Simulation summary

DFT (r2SCAN) gives an additional Cl atom in a-Ta50N32O18 (in one cell, at the highest saddle of the easiest endless path, with nearby atoms Ta 2.32, Ta 2.43, N 2.53, N 2.54, Ta 2.68, Ta 2.78 Å away) (remark: a learned potential made the glass) a QTAIM charge on Cl of -0.69 e, a partial atomic volume Ω_Cl (rough estimate) of 20.8 Å3 and a displacement of the most displaced host atom (O) of 1.35 Å.

HSE06 on r2SCAN geometries gives a Ga atom (neighbours O at 1.82, 1.85, 2.09 and 2.10 Å; H at 1.55 Å; nearest metal In at 3.20 Å; 1.55 Å from the defect) at an O vacancy holding one H (charge -1; as H on metal; the missing O was bonded to 1 In and 2 Ga; nearest metals Ga at 1.7 Å, Ga at 1.9 Å, In at 1.9 Å, In at 3.2 Å and In at 3.3 Å) in amorphous In-Ga oxide (In:Ga = 2:1) (remark: such values missed their lab check; a learned potential made the glass; it may ionize in a larger cell; metals trap two of the electrons, and in HSE06 such forms are almost never as stable as charge +1) a ⁷¹Ga NMR quadrupolar coupling parameter C_Q of -34.7 MHz and an electric field gradient asymmetry parameter of 0.78.

B2GP-PLYP-D3(BJ)//ωB97X-D3(BJ) gives the gas-phase dissociative ionization e⁻ + Pt(CO)2(PMe3) → Pt(CO)2⁺ + PMe3 + 2 e⁻ (remark: not checked against measurements) a 0 K thermochemical limit for the reaction of 10.73 eV.

hybrid DFT (HSE06) predicts that diffusion of interstitial Cr in rhombohedral AlLaO3 (path: the lowest for long-range travel, charge +2) (remark: rough, as the host's stress is far from linear; a rival form or path lies close; the supercell may bias an open shell's anisotropy; not checked against measurements) has a rate of change of the diffusion barrier with equibiaxial tensile strain in the (001) plane of -265 meV/%, a minimum strain derivative of the migration barrier over orientations, uniaxial stress along [100] (tensile strain positive) of -381 meV/% and a maximum strain derivative of the migration barrier over orientations, uniaxial stress along [100] (tensile strain positive) of 103 meV/%.

DFT (r2SCAN) gives the vacancy–H complex (V_Si–H_i) in α-quartz SiO2 (net spin 1 μB at charge -2 and 0 μB at charge -3, in a metastable form at charge -2) (remark: one charge is never the lowest (negative U); an unsure charge correction; such values missed their lab check) an emission linewidth at 0 K for electron capture by the -2 charge state of 0.64 eV and a spectral width of the emission at T = 0 K (h⁺ capture, initial q = -3) of 0.54 eV.

PBE0-D3(BJ)/SMD//B3LYP-D4 predicts that the In–P bond-breaking reaction of the InP model cluster In(OH)2(H2O)-PH2 with AcOH in water (3 further explicit waters, etchant at 1 mol/L, a path on which the metal first binds the new group) (remark: this method missed its lab check; the change with temperature is unreliable; the metal has fewer neighbors than in many solids, so may react far more easily than its film; the metal may hold too few waters; ωB97M-V's barriers on metals are below measured ones) has a common logarithm of the transition-state theory (TST) rate per bond per second in 1 molar etchant at 80 °C of -1.0.

HSE06 on r2SCAN geometries gives an O atom (bonded to 3 In; 2.39 Å from the defect) at interstitial H (charge -1; as H on metal; nearest metals Zn at 1.9 Å, In at 1.9 Å, In at 2.1 Å, In at 3.1 Å and In at 3.2 Å) in amorphous indium gallium zinc oxide with an atomic ratio of In:Ga:Zn = 3:1:1 (remark: such values missed their lab check; a learned potential made the glass; usually not the lowest form at this charge; includes a lasting rearrangement of the glass) a NQCC C_Q for ¹⁷O of 6.05 MHz.

ωB97M-V/SMD//B3LYP-D4 predicts that the intermediate in the aqueous oxidation of the Si-H bond of Si(SiH3)F2-H (a cluster model of silicon) by H2O2 with HF (3 further explicit waters, etchant at 1 mol/L, its parts already together, multistep oxidation; at this point: adduct) has a Wiberg bond index of the Si–H bond to the leaving group of 0.84, an IAO charge on the central Si atom of 1.32 e, an IAO partial charge of the leaving hydrogen atom of -0.21 e and a Wiberg bond index of the newly formed Si–O bond of 0.48.

r2SCAN ΔSCF gives an O atom (neighbours Ga at 1.96 Å (which has 4 O), Ga at 2.00 Å (4 O), In at 2.15 Å (5 O), In at 2.23 Å (6 O); 2.98 Å from the defect) at an O vacancy (charge +2; the missing O was bonded to 1 In and 2 Ga; nearest metals In at 2.2 Å, Ga at 2.4 Å, Ga at 2.8 Å, In at 2.9 Å and In at 3.4 Å) in amorphous InGaO_x (In/Ga = 1/1) (remark: not checked against measurements; a learned potential made the glass; includes a lasting rearrangement of the glass; without the cell's charged background, about 0.2 eV higher per unit of positive charge) an O 1s core-level binding energy shift relative to the O average in the defect-free film of 1.06 eV.

a mean-field microkinetic model on rev-vdW-DF2 (worse than guessing on published processes) predicts that three-step thermal ALD of Ir on Ir(100) ([Ir(cod)(EtCp)] → O3 → H2) (doses: 10 Pa for 2 s then 100 Pa for 10 s then 100 Pa for 10 s, with 5 s purges, cod: 1,5-cyclooctadiene) (remark: this model missed its lab check; the model has no sink for the precursor's carbon, so any that stays limits growth; no growth of Ir, with solid C favoured; that may be false, as this functional puts deposition too far uphill) has a net Ir deposition per ALD cycle at 100 °C of 0.00 atoms/nm².

DD-r2SCAN predicts that C on Si's site next to Cl on C's site in 4H-SiC (P63mc) (on the hexagonal site of C and the quasi-cubic site of Si, net spin 1 μB at charge +2 and 0 μB at charge +1, in a metastable form at charge +2) (remark: such barriers missed their lab check, and real ones can be far lower) has a hole capture barrier Eb (classical, CCD, initial charge state q = +1) of 0.52 eV and a Marcus barrier height for hole trapping at the defect with charge +1 of 1.00 eV.

LC-ωPBE-D3(BJ)/SMD//B3LYP-D4 predicts that the aqueous cleavage of the Ti-O bond of Ti(OH)2F-OTi(OH)3 (a cluster model of TiO2) by water (3 further explicit waters, in pure water, hydrolysis) (remark: this method missed its lab check; includes the metal's uptake of water; the metal may hold too few waters; forms with a further bridge, which can be much lower, were left out) has a ΔGRC relative to isolated reactants (T = 25 °C) of -8.3 kJ/mol, a Gibbs free energy of activation for Ti–O bond cleavage at 25 °C relative to the separated reactants of 26.1 kJ/mol and a Gibbs energy ΔG of the post-reactive complex relative to the reactants at infinite separation (25 °C) of 22.1 kJ/mol.

DFT (r2SCAN) gives argon trapped by the titanium vacancy in Ti2N (P4_2/mnm) (Ar next to 4 N and 5 Ti) an Ar LVM energy (lowest of 3 modes, fixed host) of 23 meV, an Ar LVM energy (middle of 3 modes, fixed host) of 27 meV and a ħω_max of the three Ar modes (fixed host) of 36 meV.

rev-vdW-DF2 predicts that *N2O → *N2 + *O on CH2CHCHCH2*-precovered Ru(0001), 2.0 CH2CHCHCH2* nm⁻² (1.02 nm² cell) (remark: this method missed its lab check on clean surfaces' barriers; the clean surface's value is doubtful) has a ΔΔE_TS (covered − clean, each vs. gas phase) of -0.10 eV.

r2SCAN-D4//ωB97X-D3(BJ) gives the gas-phase dissociation Pt(MeCp)HMe2 → Pt(MeCp)Me2 + H (remark: not checked against measurements) a ΔE_diss(0 K) of 2.82 eV.

optB86b-vdW gives a bilayer of HfSSe (S-Hf-Se from the bottom) on HfS2 in AbC AbC stacking (sites lettered from the bottom, anions in capitals, strained to a common lattice) (remark: not checked against measurements) a calculated energy band gap of 0.51 eV.

DFT (r2SCAN) gives a Zn atom (bonded to 4 O; 3.34 Å from the defect) at an O vacancy (charge +2; the missing O was bonded to 3 In; nearest metals In at 2.1 Å, In at 2.3 Å, In at 2.4 Å, In at 3.0 Å and In at 3.2 Å) in amorphous indium gallium zinc oxide with an atomic ratio of In:Ga:Zn = 5:1:6 (remark: not checked against measurements; a learned potential made the glass; without the cell's charged background, about 0.2 eV higher per unit of positive charge; with the core hole its sign may differ) a Zn 1s XPS binding energy shift (initial-state approximation) referenced to the mean of all Zn sites in the defect-free film of 0.13 eV and an initial-state Zn 1s core-level binding energy shift relative to the same atom in the defect-free structure of 0.04 eV.

rev-vdW-DF2 gives the reaction Rh(C2H4)2(acac)* → Rh(CH3C(O)CHC(CH2)O)(C2H4)2* + H* on Rh(211) precovered with 5.6 Al per nm² (1.78 nm² cell, acac: acetylacetonate) a d(C–H) at the transition state for the bond being cleaved of 1.47 Å, an absolute value of the transition-state imaginary frequency, frozen slab of 901 cm-1, a net adsorbate charge at the transition state from Bader analysis of -1.51 e and a ZPE correction to the forward barrier of -0.21 eV.

detailed balance with unit sticking on r2SCAN+rVV10//rev-vdW-DF2 predicts that Si2Cl6 adsorbed on Sc/Si-terminated ScSi(010) (axes c < a < b) (remark: the same calculation in rev-vdW-DF2 missed its lab check on binding energies; some starts fell apart, so it may be short-lived) has a base-10 logarithm of the desorption rate constant in s⁻¹ at 200 °C of -22.7, a base-10 logarithm of the desorption rate constant in s⁻¹ at 300 °C of -15.9 and a base-10 logarithm of the desorption rate constant in s⁻¹ at 400 °C of -11.1.

LAK with a full core hole on r2SCAN geometries predicts that an O atom (neighbours Ga at 1.85 Å (which has 4 O), Zn at 1.93 Å (4 O), Zn at 2.03 Å (4 O)) in amorphous indium gallium zinc oxide with an atomic ratio of In:Ga:Zn = 1:3:6 (defect-free, quenched sample 8, 1 eV broadening, energy scale calibrated to ZnO's measured peak) (remark: such values missed their lab check; a learned potential made the glass) has an O K-edge absorption onset at a cross section of 0.25 Mb of 531.96 eV, an E_centroid (O K-edge XAS, 528–548 eV) of 538.43 eV, an O K-edge XAS peak position (1st of 3 peaks) of 533.7 eV, an energy position of oxygen K-edge XANES peak 2 of 3 of 536.7 eV and an energy of the 3rd of 3 peaks in the O K-edge XAS spectrum of 547.0 eV.

DD-r2SCAN gives Ir on Zn's site in wurtzite ZnO (P63mc) (net spin 2 μB at charge +1 and 3 μB at charge 0) an offset ΔQ of the potential energy curve minima for charge states +1 and 0 of 8.21 amu^½ Å and a maximum atomic displacement between charge states +1 and 0 of 0.85 Å.

HSE06-D3(BJ)//r2SCAN+rVV10 gives the etch step NF3(g) → F (on 1 W) + NF2 (on 1 O) (NF3 breaking its N-F bond) on clean monoclinic WO3(001) surface (1.08 nm² cell) (remark: not checked against measurements) a reactant adsorption energy before reaction (negative means binding) of -0.35 eV and a reaction energy with the separated reactants as the zero of energy of -0.25 eV.

r2SCAN-D4//ωB97X-D3(BJ) predicts that an intermediate of the gas-phase ligand exchange Pt(CH2CHCH2)2 + Si2H6 → PtH(CH2CHCH2) + CH2CHCH2SiH2SiH3 (singlet, whose only reacting bonds are the old Pt-C and the new Pt-H) (remark: not checked against measurements) has an enthalpy at 298 K with respect to the infinitely separated reactants of -30.2 kJ/mol.

r2SCAN+rVV10 gives the etch step (*Si)2(*SiCl)CCl + Cl2(g) → (*Si)2CCl2 + *SiCl2 (Cl2 breaking the C-Si dimer bond; C in place of the reacting Si atom) on Si(100)-(2×1), with one Cl on each dimer atom (1.18 nm² cell) (remark: its k-points omit Γ, so the gap may be too wide) a slab valence band maximum (VBM) including surface states, relative to vacuum, before reaction of -6.22 eV, a lowest unoccupied orbital energy of the initial slab on the absolute vacuum scale of -4.77 eV, a vacuum-aligned highest occupied level of the product slab, free of gaseous products of -6.20 eV and a bottom of the slab's unoccupied states relative to vacuum at the end of the step, with any evolved gas removed of -4.69 eV.

binary-encounter-Bethe (BEB) theory on G0W0 levels//ωB97X-D3(BJ) predicts that gaseous SiMe2 (name: dimethylsilicon) (remark: not checked against measurements) has a 10 eV total electron ionisation (EI) cross-section of 0.477 Å², a 12 eV total electron ionisation (EI) cross-section of 1.12 Å², a 15 eV total electron ionisation (EI) cross-section of 2.28 Å², a 20 eV total electron ionisation (EI) cross-section of 4.88 Å², a 30 eV total electron ionisation (EI) cross-section of 8.17 Å² and a 50 eV total electron ionisation (EI) cross-section of 10.4 Å².

hybrid DFT (HSE06) gives Al on Zn's site next to a vacancy of Ga in InGaZnO4 (P2/m) (with its cations ordered, net spin 1 μB at charge -1 and 0 μB at charge -2) (remark: one charge is never the lowest (negative U); the same atoms are lower as another defect) a (-1/-2) charge transition level above the VBM of 1.41 eV and a (-1/-2) charge transition level below the CBM of 1.61 eV.

DFT (PBEsol) predicts that AlAs (F-43m) (in shear on (110) along [1-10], other stresses relaxed) has a true shear stress τ at γ = 21% of 4.51 GPa, a true shear stress τ at γ = 24.5% of 4.96 GPa, a true shear stress τ at γ = 28% of 5.32 GPa, a true shear stress τ at γ = 31.5% of 5.46 GPa, a true shear stress τ at γ = 35% of 5.50 GPa and a true shear stress τ at γ = 38.5% of 5.49 GPa.

optB88-vdW//rev-vdW-DF2 gives the reaction AlClI* → AlI* + Cl* on Al/Cu-terminated η2-CuAl(001) (axes b < c < a) (remark: this method puts whole depositions too far uphill) a ΔrE for separately adsorbed species of -0.11 eV.

RPBE predicts that a Ta monomer on Pt(100) (remark: the same calculation in r2SCAN+rVV10 missed its lab check on barriers; the adatom is metastable, as it's lower once it enters or rearranges the surface) has a hopping barrier along the easiest diffusion direction of 2.017 eV and an activation energy for adatom exchange with a surface atom of 0.046 eV.

HSE06 ΔSCF gives an O atom (bonded to 4 Hf at 2.15 to 2.27 Å; 2.5 Å from the defect's centre; 1.3 Å into the amorphous HfO2 from the SiO2/HfO2 interface nearest the channel's upper face) at an O vacancy (charge 0; 1.0 Å into the amorphous SiO2 from the SiO2/HfO2 interface nearest the channel's upper face) in a stack of HfO2/SiO2/(110) Si heterostructure (remark: atoms' shifts narrowly missed their lab check; one small model of the interface) an EB(O 1s, with defect) − EB(O 1s, same atom without defect) of 0.06 eV.

r2SCAN+rVV10//rev-vdW-DF2 gives the reaction CH2C(CH2)NC* → CH2CCH2* + CN* on Ni-terminated δ-Ni2Si(100) (axes b < a < c) precovered with 7.6 Si per nm² (1.05 nm² cell) (remark: not checked against measurements) a ΔrE for separately adsorbed species of -0.02 eV.

r2SCAN+rVV10 predicts that the band of the antisymmetric Sn-O stretch of O bonded to Mo and three Sn (the higher in wavenumber of 2 such; one mode per cell) at the reacting site after the step MoO2Cl2 → MoO2Cl* + Cl* on rutile-phase SnO2(110), clean (1.3 nm² cell) (remark: not checked against measurements; the product may have lower forms; less sure, as it couples to atoms that were held) has an out-of-plane IR intensity per cell of 0.9 km/mol.